With r2SCAN, we obtain for La3MnN5 in I4/mcm an average volume per atom of 14.7 Å³ per atom.
Calculations on AlN(10-10) (P6_3mc) on Ca2Sn(100) (Pnma) with r2SCAN+rVV10 yield an interface separation energy of 1.54 J/m^2, a minimum distance across the interface d_min of 2.41 angstrom and an interface dipole (ID) of 0.700 eV.
With r2SCAN+rVV10, we obtain for SrS(100) (Fm-3m) on SrZrO3(100) (Pm-3m) an interface separation energy of 1.67 J/m^2, a minimum distance across the interface d_min of 2.62 angstrom and an interface dipole (ID) of 0.857 eV.
Calculations on the AlN(10-10) (P6_3mc)/TbVO4(110) (I4_1/amd) interface with r2SCAN+rVV10 with HSE06 band edges (remark: 4f levels left out) yield a valence band lineup (film measured from the substrate) of 2.25 eV and a conduction band lineup (film measured from the substrate) of 3.44 eV.
Calculations on Fm-3m NaBr(100) on P4/nmm LaOBr(001), fit 2 with r2SCAN+rVV10 with HSE06 band edges yield a valence band lineup (film measured from the substrate) of 0.831 eV and a conduction band lineup (film measured from the substrate) of 1.14 eV.
Calculations on the GaAs(100) (F-43m)/K2MgH4(001) (I4/mmm) interface with r2SCAN+rVV10 with HSE06 band edges yield a valence band lineup (film measured from the substrate) of 2.52 eV and a conduction band lineup (film measured from the substrate) of -0.779 eV.
With r2SCAN+rVV10, we obtain for TaO2(100) (P4_2/mnm) on Lu2O3(110) (Ia-3) (remark: this method failed a lab check: work of separation) an interface separation energy of 2.16 J/m^2.
Calculations on BaS(100) (Fm-3m) on BaHBr(001) (P4/nmm), fit 2 with r2SCAN+rVV10 yield an interface separation energy of 0.236 J/m^2, a minimum distance across the interface d_min of 3.59 angstrom and an interface dipole (ID) of -0.519 eV.